DFT results

gaseous TaCl4(OSiH3) (name: tetrachloro(siloxo)tantalum) was studied in ωB97X-D3(BJ), where its min. Ta-Cl distance (centre to ligand) equals 2.288 Å, its longest center-to-ligand Ta–Cl distance equals 2.335 Å, its d(Ta–O) equals 1.834 Å, its smallest angle between two Ta–Cl bonds at the same Ta atom equals 89 deg, its largest Cl–Ta–Cl bond angle equals 177 deg and its smallest angle subtended at tantalum by its chlorine and oxygen neighbours equals 91 deg. Within ωB97X-D3(BJ), gaseous SrBr2⁺ (doublet, cation of: strontium dibromide) is found to have a Hirshfeld atomic charge of Sr of 1.16 e, a net charge on each Br atom from Hirshfeld population analysis of -0.08 e, a Hirshfeld ρ_s(Sr) of 0.01 and a Hirshfeld spin population ρ_spin of each Br of 0.49. Within r2SCAN molecular dynamics, one impact of a neutral 5 eV O atom on pristine Ru(0001) (incident perpendicular to a 0 K slab, targeted 0.1 Å from the uppermost Ru atom, undeflected path passing 0.10 Å from a top Ru atom and 1.48 Å from one 2.0 Å below the top, at the instant of peak force on the projectile) (remark: one trajectory, not a mean) is found to have a force experienced by the projectile of 54.2 eV/Å, a projectile–Ru nearest-neighbor distance of 1.29 Å and an instantaneous penetration depth of the projectile from the topmost host atom (negative above it) of -1.31 Å. Within ωB97M-V//ωB97X-D3(BJ), the gas-phase dissociative electron attachment e⁻ + Ru(EtCp) → Ru + EtCp⁻ (remark: not checked against measurements; an atom's spin-orbit lowering may be too small) is found to have a thermochemical threshold at 0 K of 1.61 eV. MoO2(HCl)N_ads → MoO2N_ads + HCl_ads on Mo2N(001) (β phase, Mo/N surface termination) was studied in RPBE//rev-vdW-DF2 (remark: this method puts whole depositions too far uphill), where its reaction energy with each species adsorbed separately equals 0.09 eV. A Ga atom (with a share of the trapped electrons; neighbours O at 1.95, 1.97, 1.98 and 2.21 Å; nearest metal Ga at 2.51 Å; 3.36 Å from the defect) at interstitial H (charge -1; as a hydroxyl; nearest metals Ga at 2.4 Å, Ga at 2.6 Å, Ga at 2.7 Å, Ga at 2.8 Å and Ga at 2.9 Å) in amorphous Ga2O3 was studied in HSE06 on r2SCAN geometries (remark: such values missed their lab check; a learned potential made the glass; metals trap two of the electrons, and in HSE06 such forms are almost never as stable as charge +1; includes a lasting rearrangement of the glass), where its ⁷¹Ga NMR quadrupolar coupling parameter C_Q equals -18.5 MHz and its asymmetry parameter of the nuclear quadrupole interaction equals 0.37. the AlF dissociation step on Al-terminated Al3Ti(110) (AlF(a) → Al(a) + F(a)) was studied in optB88-vdW//rev-vdW-DF2 (remark: this method puts whole depositions too far uphill), where its reaction energy with each species adsorbed separately equals 0.32 eV. the gas-phase dissociation TiOI → TiI + O was studied in PBE0-D3(BJ)//ωB97X-D3(BJ) (remark: not checked against measurements), where its dissociation energy at 0 K equals 6.82 eV. interstitial H2 in amorphous Ga-Zn-O (Ga:Zn = 2:1) (mean across sites adjacent to voids) was studied in HISS + transition-state theory with r2SCAN prefactors (remark: a learned potential made the glass; not checked against measurements), where its decimal logarithm of the lowest-barrier H2 hopping rate per second at 100 °C, charge 0 equals 1.1, its decimal logarithm of the lowest-barrier H2 hopping rate per second at 250 °C, charge 0 equals 4.3 and its decimal logarithm of the lowest-barrier H2 hopping rate per second at 400 °C, charge 0 equals 6.0. Al on Si's site next to a vacancy of N in beta-Si3N4 [P63/m] (charge +2, on the N site with 3 Si at 1.73 Å, atom: Al with 3 N at 1.76 Å, part of the defect) was studied in r2SCAN meta-GGA, where its QTAIM atomic charge of Al in the ground state equals 2.38 e. Within r2SCAN+rVV10, wurtzite Al0.75Sc0.25N(0001) sandwiched between short-circuited Zr(0001) electrodes (8 cation planes thick, ordered alloy with zigzag chains of the rarer cation, hcp Zr strained to fit the film, single domain, at the interface that the polarization points away from) (remark: not checked against measurements; an interface reacted) is found to have an interplanar distance from the film's interfacial cation layer to the nearest electrode plane of 2.27 Å, an interface-plane rumpling on the electrode side of 0.08 Å, a σ_Bader (electrode half next to the interface) of 16.81 e/nm², a ⟨q_Bader⟩ of the film's outermost N atoms of -2.10 e and a height of the film's outermost N atom relative to its last cation plane of 3.58 Å. Within DFT (PBEsol), wurtzite-structure AlN with 33.3% of its cation sites occupied by Ga (fully relaxed Al32Ga16N48 supercell, one special quasi-random structure) is found to have a unit-cell parameter a of 3.134 Å and a lattice parameter c of 5.060 Å.